First-principles data

| formula | system | functional | remark | result |
|---|---|---|---|---|
| interstitial O near the interface of Al2O3 on cation-terminated In0.5Ga0.5As(001) | 0.7 Å into the In0.5Ga0.5As from interface 2, the lower cation-terminated (001) face of In0.5Ga0.5As against Al2O3, bonded to 1 Al + 1 Ga + 1 In at charge 0, bonded to 1 Al + 1 Ga at charge -2 | HISS | one site in one model; the defect moves or rebonds away from this site; not converged with the cell's size; the same calculation in HSE06 missed its lab check | effective correlation energy U (negative for negative-U behavior), charge state -1 -1.23 eV |
| amorphous In-Ga-Zn oxide (In:Ga:Zn = 3:2:1) | Ga atom (bonded to 5 O at 1.84 to 2.27 Å), defect-free, quenched sample 4 | HSE06 on r2SCAN geometries | such values missed their lab check; a learned potential made the glass | gallium-71 quadrupolar coupling C_Q 17.1 MHz |